1. orthorhombic magnesium indium oxide MgIn2O4 (Cmce): r2SCAN volume 12.2 A^3/atom
2. trigonal Al3 O14 Si2 Sr3 V1 (P321): r2SCAN isotropic shear modulus μ (Hill approximation) 58.16 GPa, modulus of elasticity (Hill average) 148.9 GPa, second-order elastic constant C11 174.4 GPa, second-order elastic constant C12 74.09 GPa, second-order elastic constant C13 76.21 GPa
3. SnGe2C2 (Imm2): PBEsol volume 15.9 A^3/atom
4. orthorhombic N3 O3 Y5 (Pmm2): AM05 calculated band gap Eg 2.21 eV